Simulation summary

Sc$_{3}$TaIr$_{4}$ intermetallic [I4/mmm], Mössbauer signal from 193Ir nuclei by r²SCAN -> Ir isomer shift δ (vs. Ir metal) 1.26 mm/s
Ti$_{3}$Mo$_{2}$Ir intermetallic [Cmmm], Mössbauer signal from 193Ir nuclei by r²SCAN -> Ir isomer shift δ (vs. Ir metal) 1.45 mm/s
Ir$_{4}$Zn$_{2}$InSn intermetallic [P4/mmm], Mössbauer signal from 193Ir nuclei by r²SCAN -> Ir isomer shift δ (vs. Ir metal) -1.55 mm/s
Pt$_{5}$IrSe$_{12}$ (platinum iridium selenide) [C2/m], Mössbauer signal from 193Ir nuclei by r²SCAN+rVV10 -> Ir isomer shift δ (vs. Ir metal) -0.61 mm/s